Ag4 Al1 Y1 (F$\bar{4}$3m, no. 216), on the lattice of YAg4In by r2SCAN => avg. NN distance r$_{NN}$ 2.925 angstrom, ⟨d⟩ from the Al site to its 16 NNs 3.281 angstrom
Ir1 Mg1 Zn2 (I$\bar{4}$m2, no. 119) by PBEsol => ρ$_{0λ}$ averaged over transport directions 11.74 10⁻¹⁶ Ω m², in-plane ρλ product 12.06 10⁻¹⁶ Ω m², ρλ along the c-axis 11.14 10⁻¹⁶ Ω m², Poisson's ratio ν$_H$ in the Hill approximation 0.349
P2 Ru1 W1 (P6$_3$/mmc, no. 194) by PET-OMat-S (machine-learned potential) => single-crystal elastic constant C44 153.5 GPa, Poisson's ratio ν$_H$ in the Hill approximation 0.379, v$_L$ (polycrystal) 5.358 km/s, polycrystalline transverse sound velocity 2.369 km/s, Debye temperature Θ$_D$ from the average sound velocity 327.0 K
S1 Zr2 (P6$_3$/mmc, no. 194), -0.75% uniaxial strain along [0001] by GFN1-xTB (tight binding) => mean density of states in a window of roughly ±0.2 eV centred on E$_F$ 3.856 states/eV per atom, ΔE vs. the undeformed cell 0.110 meV atom⁻¹, uniaxial stress (+ tensile, − compressive) -0.781 GPa
Ca1 S2 Sc1 (P4/mmm, no. 123), on the lattice of CaYS2 by LDA => mean density of states in a window of roughly ±0.2 eV centred on E$_F$ 0.427 states/eV per atom, average electron speed at the Fermi level 5.337 10⁵ m/s
Cl5 Cs2 Nb1 O1 (I4mm, no. 107) by SevenNet-l3i5 (machine-learned potential) => average volume per atom 32.2 Å³/atom
Nb1 Si1 Ta1 (I4/mmm, no. 139) by PET-OMat-S (machine-learned potential) => maximum zone-centre vibrational frequency of the computational cell 376.2 1/cm
LaNi2Ga2 (I4/mmm) by HSE06 => calculated energy gap 0.00 eV
La1 Si1 Zn1 (P4/nmm, no. 129) by PBEsol => in-plane ρλ product 11.10 10⁻¹⁶ Ω m², ρλ along the c-axis 25.40 10⁻¹⁶ Ω m², Poisson's ratio ν$_H$ in the Hill approximation 0.322, v$_L$ (polycrystal) 3.849 km/s, polycrystalline transverse sound velocity 1.973 km/s, Debye temperature Θ$_D$ from the average sound velocity 234.8 K
Cd1 Cu1 F1 Te1 (P4/nmm, no. 129) by WC => calculated energy gap 0.00 eV
K1 Rb1 S1 (P6$_3$/mmc, no. 194) by HSE06 => calculated smallest direct gap 2.826 eV
HfSiGe2O8 (Cmm2) by LDA => calculated smallest direct gap 2.356 eV